DFT results

## NO(ads) on NbSi$_{2}$(10-12) with Si termination
rev-vdW-DF2 results
remark: this method missed its lab check; the surface itself rearranges; some starts fell apart, so it may be short-lived
chemisorption or physisorption energy (negative if bound): -2.87 eV
reaction energy to form it from the gases NH$_{3}$, H$_{2}$O and H$_{2}$: 1.34 eV

## clean Mo(110), Cl atom (in ClH2Si; bonded to Si) of the adsorbed product of the step SiH2Cl2 → SiH2Cl* + Cl*, adsorbate coverage of 0.89 per nm²
r²SCAN ΔSCF on r²SCAN+rVV10 geometries results
remark: its lab check passed, but had no case like this; the product may have lower forms
Cl 2p3/2 binding energy (referenced to the Fermi level, calibrated to one measured line): 199.30 eV

## atomically smooth, adsorbate-free Si-terminated RuSi(100) with the CsCl structure, primitive surface unit cell
LAK + Boltzmann transport results
remark: the same calculation in r2SCAN missed its lab check on pure metals
diffuse scattering fraction 1 - p (0 for specular scattering): 0.613
Δρ·d per surface, thick-film limit: 19.88 μΩ cm nm
diffuse fraction (1 − p) for the unrelaxed atomic positions, 0 for mirror-like reflection: 0.730
resistivity increase due to surface scattering times film thickness, per surface, for thick films with specularity set to zero: 32.43 μΩ cm nm

## alpha-quartz SiO2 (space group P3221), C on Si's site next to N on O's site, charge 0, spin 1/2, about C1 symmetry, nucleus: Si with 4 O at 1.61 to 1.64 Å, 3.62 Å from the atom with the most spin
PBEsol on HSE06 geometries results
remark: the isotropic part lacks core polarization
isotropic hyperfine constant a(²⁹Si): -1.74 MHz
anisotropic ²⁹Si hyperfine constant b (A∥ = a + 2b): -0.77 MHz

## CH3NC(CH3)(O)NCH3 adsorbed on Co(0001)
RPBE//rev-vdW-DF2 results
remark: the same calculation in rev-vdW-DF2 missed its lab check
reaction energy of formation from gaseous CH$_{4}$, NH$_{3}$, H$_{2}$O and H$_{2}$: 7.00 eV

## polar o-Hf$_{0.5}$Zr$_{0.5}$O$_{2}$ co-doped with cation-site Ta (3.12%) and anion-site N (1.56%), at zero stress, single quasirandom Zr$_{16}$Hf$_{15}$TaO$_{63}$N supercell without domain walls, tensor axes: 1 long axis, 3 along P (P = 0 in fluorite)
DFT-r2SCAN results
remark: not checked against measurements
stiffness coefficient C11: 367 GPa
stiffness coefficient C22: 404 GPa
stiffness coefficient C33: 399 GPa
stiffness coefficient C23: 131 GPa
stiffness coefficient C13: 106 GPa
stiffness coefficient C12: 139 GPa

## amorphous InGaZnO4 (cooled at 270 K/ps), O atom (bonded to 2 In and 1 Zn at 2.05 to 2.14 Å), defect-free, quenched sample 4
DFT-r2SCAN results
remark: such values missed their lab check; a learned potential made the glass
¹⁷O NMR quadrupolar coupling parameter C_Q: 4.67 MHz
asymmetry parameter of the nuclear quadrupole interaction: 0.61

## amorphous HfO$_{2}$ with 6.7 OH per 100 Å² of surface, tetrakis(dimethylamido)hafnium adsorbed on a full inhibitor layer of iodoethane (bound by EtI → C2H5* + I*; 1.7 per nm²), less one molecule per cell,, 1.19 nm² surface unit cell
r²SCAN+rVV10 results
remark: one patch of a glass that a learned potential made
d$_{min}$(N_molecule–H_surface): 1.72 Å
d$_{min}$(N_molecule–Hf_surface): 2.38 Å
d$_{min}$(Hf_molecule–O_surface): 2.29 Å
h(Hf) of the precursor above the uppermost heavy atom of the unperturbed layer: -0.8 Å
net Bader charge of the adsorbed molecule: 0.10 e

## Li2AuIn (space group F-43m), r2SCAN structure
r²SCAN + Boltzmann transport with a constant mean free path results
remark: this method missed its lab check
weak-field ordinary Hall coefficient at 295 K: 0.625 ×10⁻¹⁰ m³/C

## antipolar Pbca polymorph of Hf$_{0.5}$Zr$_{0.5}$O$_{2}$ co-substituted with yttrium (12.5% of metal sites) and cerium (6.25% of metal sites) and compensated by oxygen vacancies (3.12% of oxygen sites), cell and ions relaxed to zero stress, single Hf$_{13}$Zr$_{13}$Y$_{4}$Ce$_{2}$O$_{62}$ SQS cell
DFT-PBEsol results
remark: not checked against measurements; the polar phase is strongly distorted; a more distorted form of the stress-free polar phase is lower
energy difference from the polar Pca2_1 phase, E − E(Pca2_1): 7.5 meV per formula unit

## [TiO(H$_{3}$PO$_{4}$)(H$_{2}$O)$_{4}$]²⁺ dissolved in water, distorted octahedral, singlet, ligand bound by 1 phosphoryl O, protonated at phosphoryl O ×3; ligand, in any protonation state: phosphate
ωB97M-V/SMD//B3LYP-D4 with no outer waters results
q$_{IAO}$(Ti): 1.45 e
IAO fragment charge of the H$_{3}$PO$_{4}$ ligand: 0.21 e
average intrinsic atomic orbital (IAO) charge per coordinated water molecule: 0.22 e
IAO atomic charge of the oxido ligand: -0.53 e
most positive H atomic charge (IAO): 0.458 e

## Si adatom on Mo/Si-terminated A15 Mo3Si(211), bulk-truncated surface, most stable termination
PBEsol + transition-state theory with r²SCAN vibrations results
remark: the same calculation in r2SCAN missed its lab check on pure metals' adatoms; a lower path may exist; this ideal face wouldn't be stable in equilibrium
log10 of the defect diffusivity along [01-1] in cm²/s at 300 °C: -15.0

## third transition state in the aqueous cleavage of the Si-Si bond of SiH(SiH3)F-SiH3 (a cluster model of silicon) by OH⁻, 3 further explicit waters, etchant at 1 mol/L, associative path; at this point: H transfer
B3LYP-D4/C-PCM results
d(Si–Si) for the bond to the leaving group: 4.026 Å
magnitude of the imaginary frequency ν‡: 789 cm-1

## wurtzite beryllium oxide, hydrogen substituting for oxygen (HO), defects of charge +1 at 1 × 10²⁰ cm⁻³, no scattering by free electrons or holes
r²SCAN + T-matrix and Boltzmann transport results
remark: this method missed its lab check on dopants that give free carriers
mean inverse phonon lifetime at 3 THz from the defect mass difference alone: 0.12 ns⁻¹
mean inverse phonon lifetime at 4 THz from the defect mass difference alone: 0.36 ns⁻¹
mean inverse phonon lifetime at 6 THz from the defect mass difference alone: 1.6 ns⁻¹
mean inverse phonon lifetime at 8 THz from the defect mass difference alone: 4.3 ns⁻¹
mean inverse phonon lifetime at 12 THz from the defect mass difference alone: 25 ns⁻¹
mean inverse phonon lifetime at 16 THz from the defect mass difference alone: 46 ns⁻¹

## clean Cu(111), (cyclopentadienyl)tris(dimethylamido)hafnium adsorbed on a full inhibitor layer of butylphosphonic acid (bound by BuPO3H2 → PC4H10O3* + ½ H2; 5.4 per nm²), less one molecule per cell,, 1.48 nm² surface unit cell
r²SCAN+rVV10 results
remark: not checked against measurements; the reference layer relaxed to a lower form
adsorption energy of the intact molecule, negative when bound: -0.59 eV

## Σ75 52.2° asymmetric (3 -4 0)/(2 -11 10) GB in fcc Ir with segregated C, minimum-energy arrangement found, solute density 1.8 atoms nm⁻²
DFT-r2SCAN results
remark: not checked against measurements
mean E$_{seg}$ per solute from the lowest-energy site in bulk Ir, negative if bound: -1.86 eV

## bare α-Al2O3(0001), ordered monolayer of the alcohol C8H18O (R-OH → RO* + H*, R = octyl, H* on a surface anion), 2.56 molecules per nm², 1 per cell
rev-vdW-DF2 results
remark: this kind of calculation missed its lab check; such tilts were far too large
chain tilt with respect to the substrate normal: 63 deg

## freestanding (111)-oriented cubic Fm-3m ZrO$_{2}$ thin film with a thickness of 8 cation layers, symmetry-restricted, without adsorbates
one-shot HSE06 on r²SCAN+rVV10 orbitals and geometries results
remark: this method missed its lab check; keeps its phase only while its symmetry is held; the k-mesh can miss a band edge
IP (bulk VBM, average of both sides): 7.87 eV

## gaseous CuH(acac), name: (acetylacetonato)hydridocopper
PBE0-D3(BJ)//ωB97X-D3(BJ) results
remark: not checked against measurements
vertical IE: 8.77 eV
first adiabatic ionization energy (cation relaxes to a rearranged structure): 6.47 eV

## substitutional N on the O site in amorphous In-Zn-O (In:Zn = 1:5), at an O site with original Zn–O bonds of 2.00 and 2.11 Å and In–O bonds of 2.15 and 2.21 Å
DD-PBE0 results
remark: a learned potential made the glass; not checked against measurements, and a related check on crystals missed; one site in one model
E$_{CBM}$ - E(+1/-1): 0.69 eV
E(+1/-1) - E$_{VBM}$: 2.21 eV

## gas-phase reaction Sb(SiMe3)3 + NH3 → Sb(SiMe3)2(NH2) + SiHMe3
transition-state theory on PBE0-D3(BJ) results
remark: not checked against measurements; the barrier from the reactants' complex may be much higher
log10 of the rate per molecule in s⁻¹ at a co-reactant partial pressure of 100 Pa and 200 °C: -22.0
log10 of the rate per molecule in s⁻¹ at a co-reactant partial pressure of 100 Pa and 300 °C: -17.6
log10 of the rate per molecule in s⁻¹ at a co-reactant partial pressure of 100 Pa and 400 °C: -14.6

## In$_{2}$O$_{3}$ in the amorphous state, In atom (bonded to 5 O; 3.28 Å from the defect) at an O vacancy holding one H (charge -1; as H on metal; the missing O was bonded to 3 In; nearest metals In at 2.1 Å, In at 2.4 Å, In at 2.5 Å, In at 3.2 Å and In at 3.6 Å)
DFT-r2SCAN results
remark: such values missed their lab check, which had only other elements; a learned potential made the glass; it may ionize in a larger cell; metals trap two of the electrons, and in HSE06 such forms are almost never as stable as charge +1; includes a lasting rearrangement of the glass
C_Q(¹¹⁵In): -135 MHz
asymmetry parameter of the nuclear quadrupole interaction: 0.82

## product complex of the vapor-phase ligand redistribution HfF$_{4}$ + TiCl$_{4}$ → HfClF$_{3}$ + TiCl$_{3}$F, multiplicity: singlet
PBE0-D3(BJ)//ωB97X-D3(BJ) results
remark: not checked against measurements
298 K enthalpy referenced to the isolated reactants: -48.9 kJ mol⁻¹

## Fe-doped antipolar orthorhombic Pbca HfO$_{2}$ with 18.8% Fe on the cation sites and 4.69% charge-compensating O vacancies on the O sites, cell and ions relaxed to zero stress, single Hf$_{26}$Fe$_{6}$O$_{61}$ SQS cell
HSE06 on r²SCAN+rVV10 geometries results
remark: not checked against measurements
energy difference from the polar Pca2_1 phase, E − E(Pca2_1): -4.3 meV per formula unit

## polar orthorhombic (Pca21) ZrO2 with Ba on 3.12% of the cation sites and compensating vacancies on 1.56% of the O sites, (001) film at +1% biaxial strain, one quasi-random Zr31BaO63 cell, uniform polarization reversal with oxygen crossing the cation planes, through Pbcm
HSE06 on r²SCAN+rVV10 geometries results
calculated band gap (at the transition state): 4.72 eV

## process e⁻ + CF$_{3}$CH$_{2}$CHF$_{2}$ → CHF$_{2}$CH$_{2}$ + CF$_{3}$⁻ (dissociative attachment, gas phase), parent molecule: 1,1,1,3,3-pentafluoropropane
ωB97M-V//ωB97X-D3(BJ) results
remark: not checked against measurements
0 K thermochemical limit for the reaction: 2.47 eV

## AlN(10-10), with one NH2 on each top Al and one H on each top N, after adsorbing 4.3 HCl per nm², surface unit cell of 0.93 nm²
HSE06//r²SCAN+rVV10 results
change in the vacuum level from the unmodified surface, with potentials aligned deep in the slab: 3.06 eV

## wurtzite Al0.67Sc0.33N with Ca on 8.33% of the cation sites and Si on 8.33% of the cation sites, stress-free, one quasi-random Al24Sc16Si4Ca4N48 cell
DFT-HSE06 results
open-circuit longitudinal sound velocity along the c axis: 8.49 km/s

## dissociative (e,2e) reaction of gas-phase SiHBr$_{2}$I leading to neutral SiBr$_{2}$I and the H⁺ ion
r²SCAN-D4//ωB97X-D3(BJ) results
remark: not checked against measurements
0 K thermochemical limit for the reaction: 17.04 eV

## TS of the silylation SnCl$_{4}$(g) + Si$_{2}$H$_{6}$(g) → Sn(SiH$_{3}$)Cl$_{3}$(g) + SiH$_{3}$Cl(g), singlet pathway
ωB97X-D3(BJ) results
d(Si–Cl) of the forming bond: 2.46 Å
Si–Cl Mayer bond order (forming bond): 0.53

## GaEt3 adsorbed on bare TiN(111), ending in Ti, adsorbed as the whole molecule, 1.08 per square nanometre
vdW-DF2 results
remark: the same calculation in r2SCAN+rVV10 missed its lab check; at best metastable, as a reacted form is lower in r2SCAN+rVV10
E$_{slab}$+ads − E$_{slab}$ − E$_{ads}$,free: -1.60 eV

## CdTe (cadmium telluride) (space group F-43m, no. 216), antiphase boundary with (110) as its boundary plane, hole-doped to 2×10²⁰ free carriers/cm³, after lateral sliding from ideal registry
DFT-r2SCAN results
dilatation normal to the fault plane: 0.12 Å